DFT results

Q: What does r²SCAN give for orthorhombic Ga2AlN3 (space group Cmc21, #36)?
A: The bulk modulus B is 202 GPa.

Task: estimate the r²SCAN+rVV10 result for tetragonal AgCdAlTe3 (space group P-4, #81).
Answer: bulk modulus B 47 GPa

Q: What does GGA-PBEsol give for Y6In2O (space group Fm-3m)?
A: The bulk modulus B is 67 GPa.

Q: What does r²SCAN give for SrCu2S2 (space group I41/amd)?
A: The bulk modulus B is 46 GPa.

Q: What does r²SCAN give for orthorhombic VWO4 (space group Pbcn, #60)?
A: The bulk modulus B is 237 GPa.

Q: What does r²SCAN give for TaMo8 (space group I4/mmm)?
A: The bulk modulus B is 266 GPa.

Task: estimate the r²SCAN result for cubic Mn15Ni16Pd (space group Fm-3m, #225).
Answer: bulk modulus B 157 GPa

Q: What does r²SCAN+rVV10 give for tetragonal Ba2MgAl7 (space group P-4m2, #115)?
A: The bulk modulus B is 52 GPa.

Task: estimate the r²SCAN+rVV10 result for monoclinic Sc5O7 (space group C2/m, #12).
Answer: bulk modulus B 198 GPa

Q: What does r²SCAN give for tetragonal LaMg2PN4 (space group I-42m, #121)?
A: The bulk modulus B is 149 GPa.

Task: estimate the r²SCAN+rVV10 result for Tb4As3Se (space group I4/mmm).
Answer: bulk modulus B 88 GPa

Task: estimate the r²SCAN result for orthorhombic SrPbGeO4 (space group P212121, #19).
Answer: bulk modulus B 64 GPa

Task: estimate the r²SCAN result for orthorhombic DyAg5Al7 (space group Imm2, #44).
Answer: bulk modulus B 103 GPa

Q: What does r²SCAN give for triclinic AgMg7V8O16 (space group P-1, #2)?
A: The bulk modulus B is 178 GPa.

Q: What does r²SCAN give for Zr15SnO32 (space group P1)?
A: The bulk modulus B is 188 GPa.

Task: estimate the r²SCAN+rVV10 result for monoclinic As4Se4 (space group P21/c, #14).
Answer: bulk modulus B 14 GPa

Q: What does r²SCAN give for monoclinic Hf2NiGa3 (space group Cm, #8)?
A: The bulk modulus B is 141 GPa.

Q: What does r²SCAN give for tetragonal ordered Mg1.5Zn0.5Ag3 (space group P4mm, #99)?
A: The bulk modulus B is 81 GPa.

Q: What does r²SCAN give for CsCl-type IrGa?
A: The bulk modulus B is 246 GPa.

Task: estimate the r²SCAN+rVV10 result for Sb2Te3 (space group C2/m).
Answer: bulk modulus B 22 GPa
In experiments on Sb2Te3 (R-3m), the bulk modulus is 44.8 GPa (single crystal).

Q: What does r²SCAN give for ScRu4Sn3 (space group I4/mmm)?
A: The bulk modulus B is 193 GPa.

Q: What does r²SCAN+rVV10 give for ZnHfF6 (space group R-3)?
A: The bulk modulus B is 25 GPa.

Q: What does r²SCAN give for orthorhombic Fe3Pt4Al (space group Pmmm, #47)?
A: The bulk modulus B is 211 GPa.

Q: What does r²SCAN give for CaNd5In3 (space group P-62m)?
A: The bulk modulus B is 46 GPa.